SiO2 on Si(110) (model 2), Si dangling bond (backed by three O) (charge 0; spin moment 1 μB; 3.5 Å into the amorphous SiO2 from the interface; nearest its centre are Si at 0.0 Å, O at 1.6 Å and O at 1.6 Å) in a stack
functional: PBEsol on HSE06 geometries
remark: atoms' shifts narrowly missed their lab check; one small model of the interface
defect-induced initial-state Si 2p core-level shift for one atom 0.0 Å from the defect center: 0.35 eV
defect-induced ΔEB(O 1s) (initial state, one atom 1.6 Å from the defect center, lower of 2 distinct values there): 0.09 eV
initial-state O 1s BE shift due to the defect for the atom with the higher of 2 distinct values 1.6 Å from its center: 0.15 eV
defect-induced initial-state O 1s core-level shift for one atom 1.7 Å from the defect center: 0.13 eV
defect-induced initial-state Si 2p core-level shift for one atom 3.0 Å from the defect center: 0.01 eV
defect-induced Si 2p BE shift without final-state effects (mean of 2 atoms 3.2 Å from the defect center): 0.03 eV